compound, symmetry, case, method, remark, result
Pb3CdSSe3, -, "neutral selenium-on-sulfur antisite defect in a sheet, 32-site supercell", HISS, doubtful, electron affinity 3.21 eV
BaPdIn, C2/m, "(001) surface plane, 5.7-Å-thick slab", HSE06, -, WF 2.11 eV